* SiH3CH3_ads → SiH2CH3_ads + H_ads on silicon-terminated NiSi2(111): r2SCAN+rVV10//rev-vdW-DF2 (remark: the same calculation in rev-vdW-DF2 missed its lab check) activation energy from the adsorbed reactant 0.67 eV, ETS relative to the gas-phase reactant 0.40 eV
* CH3CH(ads) → CH3(ads) + CH(ads) on IrSi(011) with Si termination, axes b < a < c: optB88-vdW//rev-vdW-DF2 (remark: the same calculation in rev-vdW-DF2 missed its lab check) activation energy from the adsorbed reactant 1.89 eV
* the reaction Rh(CH2CHCH2)2* → Rh(CH2CHCH2)(CH2CHCH)* + H* on Rh(111): RPBE//rev-vdW-DF2 activation energy from the adsorbed reactant 0.49 eV
* dissociation of adsorbed CH2CHCH2 into adsorbed CH2CHCH and H on Co(0001): r2SCAN+rVV10//rev-vdW-DF2 (remark: the same calculation in rev-vdW-DF2 missed its lab check) activation energy from the adsorbed reactant 0.70 eV
* reaction Ru(dmpd)* → Ru(CH3C(CH2)CC(CH2)CH3)* + H* on Ru(10-11), dmpd: 2,4-dimethylpentadienyl: r2SCAN+rVV10//rev-vdW-DF2 (remark: the same calculation in rev-vdW-DF2 missed its lab check) activation energy from the adsorbed reactant 0.88 eV
* the reaction SiF3CH3* → SiF2CH3* + F* on Si-terminated PtSi(011) (axes b < a < c): rev-vdW-DF2 (remark: this method missed its lab check) activation energy from the adsorbed reactant 0.99 eV, ETS relative to the gas-phase reactant 0.70 eV
* reaction CHC* → CH* + C* on Ni/Si-terminated NiSi(010) (axes b < a < c): RPBE//rev-vdW-DF2 (remark: the saddle has no imaginary mode on a rigid slab; the barrier may be too low, as DFT didn't follow the whole path) activation energy from the adsorbed reactant 0.88 eV
* reaction Co(acac)3* → Co(acac)2* + acac* on Al/Co-terminated CoAl(110), acac: acetylacetonate: rev-vdW-DF2 (remark: this method missed its lab check; DFT didn't follow the whole path) activation energy from the adsorbed reactant 0.36 eV, ETS relative to the gas-phase reactant -1.89 eV